When Sr2Rh (Fm-3m) is calculated with DFT (r2SCAN), the electronic density of states near the Fermi level (within about 0.2 eV) is 0.960 states/eV per atom and the mean Fermi speed is 3.301 10⁵ m/s. When the (001) surface of Te (Pm-3m) (9.5 Å film) is calculated with hybrid DFT (HSE06), the electronic density of states near the Fermi level (within about 0.2 eV) is 0.541 states/eV per atom. We ran hybrid DFT (HSE06) on a (110)-oriented Hf3Zn2 surface (P4/mmm) (9.1 Å film) and found that its electronic density of states near the Fermi level (within about 0.2 eV) is 0.671 states/eV per atom. When Mn3Fe4 (I4mm) is calculated with DFT-PBEsol (remark: doubtful), the electronic density of states near the Fermi level (within about 0.2 eV) is 1.077 states/eV per atom, the spin polarization near the Fermi level is -4.54 %, the VRH shear modulus G is 142.1 GPa, the Young's modulus (Voigt–Reuss–Hill average) is 348.0 GPa, the C11 is 528.3 GPa and the C12 is 25.50 GPa. We ran hybrid DFT (HSE06) on a (11-20)-oriented IrNi2Sb6 surface (P-31m) (6.6 Å film) and found that its electronic density of states near the Fermi level (within about 0.2 eV) is 0.414 states/eV per atom. When a (10-10)-oriented NiSn3 surface (P6_3/m) (12.2 Å film) is calculated with hybrid DFT (HSE06), the electronic density of states near the Fermi level (within about 0.2 eV) is 0.335 states/eV per atom. When PdAg (P-6m2) is calculated with DFT (r2SCAN), the electronic density of states near the Fermi level (within about 0.2 eV) is 0.448 states/eV per atom and the mean Fermi speed is 6.688 10⁵ m/s. We ran hybrid DFT (HSE06) on the (110) surface of Sc4ZrRu5 (P4/mmm) (6.8 Å film) and found that its electronic density of states near the Fermi level (within about 0.2 eV) is 0.690 states/eV per atom. When a thin (10-10)-oriented layer of Y4PdZn2Al (about 7 Å thick ({211} on the underlying cubic axes)) is calculated with DFT (r2SCAN), the electronic density of states near the Fermi level (within about 0.2 eV) is 0.809 states/eV per atom. We ran HSEsol on a thin (100)-oriented layer of CoCu2Al4 (about 12 Å thick (on the ordered crystal's own axes), with Mg for the outermost Al) and found that its electronic density of states near the Fermi level (within about 0.2 eV) is 0.359 states/eV per atom. We ran DFT-PBEsol on the (110) surface of CoPt2Cu (P4/mmm) (7.6 Å film) and found that its electronic density of states near the Fermi level (within about 0.2 eV) is 1.047 states/eV per atom, its spin polarization near the Fermi level is -47.60 % and its highest spin moment of any atom is 2.104 μB. We ran vdW-DF-C09 on Nb2CSe2 (P-3m1) and found that its electronic density of states near the Fermi level (within about 0.2 eV) is 0.203 states/eV per atom. When a (110)-oriented CaScSe2 surface (P4/mmm) (5.6 Å film) is calculated with optPBE-vdW, the electronic density of states near the Fermi level (within about 0.2 eV) is 0.551 states/eV per atom. We ran r2SCAN+rVV10+SOC on a free-standing 2D crystal of HfTaSe2Te2 (P2/m) (3 layers) and found that its electronic density of states near the Fermi level (within about 0.2 eV) is 0.446 states/eV per atom. We ran hybrid DFT (HSE06) on a (10-11)-oriented Fe6Ga surface (R-3m) (10.2 Å film) and found that its electronic density of states near the Fermi level (within about 0.2 eV) is 0.294 states/eV per atom, its spin polarization near the Fermi level is -26.27 % and its highest spin moment of any atom is 3.171 μB. We ran DFT (LDA) on the (001) surface of NiCu (C2/m) (7.7 Å film) and found that its electronic density of states near the Fermi level (within about 0.2 eV) is 1.256 states/eV per atom, its spin polarization near the Fermi level is -32.12 % and its highest spin moment of any atom is 0.229 μB. We ran DFT-PBEsol on a thin (010)-oriented layer of Y2CuTe (about 11 Å thick (on the ordered crystal's own axes), with Se for the outermost Te) and found that its electronic density of states near the Fermi level (within about 0.2 eV) is 0.734 states/eV per atom. When the (100) surface of Ca3Pt2Au (Cmmm) (9.8 Å film) is calculated with AM05, the electronic density of states near the Fermi level (within about 0.2 eV) is 0.304 states/eV per atom. We ran BLYP on a (110)-oriented TaAu2Cu surface (P4/mmm) (8.2 Å film) and found that its electronic density of states near the Fermi level (within about 0.2 eV) is 0.693 states/eV per atom. When a thin (001)-oriented layer of Zr2ZnC (about 9 Å thick (on the ordered crystal's own axes), with Li for the outermost Zn) is calculated with DFT (r2SCAN), the electronic density of states near the Fermi level (within about 0.2 eV) is 0.782 states/eV per atom. When V8Mo (I4/mmm) is calculated with DFT-PBEsol, the electronic density of states near the Fermi level (within about 0.2 eV) is 1.478 states/eV per atom, the VRH shear modulus G is 45.11 GPa, the Young's modulus (Voigt–Reuss–Hill average) is 126.1 GPa, the C11 is 318.1 GPa, the C12 is 152.8 GPa and the C13 is 145.1 GPa. When a (10-10)-oriented Pd6Ge2S surface (P-62m) (17.9 Å film) is calculated with DFT (r2SCAN), the electronic density of states near the Fermi level (within about 0.2 eV) is 0.408 states/eV per atom. When NbPdSi (P-62m) is calculated with DFT (r2SCAN), the electronic density of states near the Fermi level (within about 0.2 eV) is 0.818 states/eV per atom. We ran BEEF-vdW on a (110)-oriented Pd4Cu surface (I4/mmm) (3.9 Å film) (remark: doubtful) and found that its electronic density of states near the Fermi level (within about 0.2 eV) is 1.830 states/eV per atom.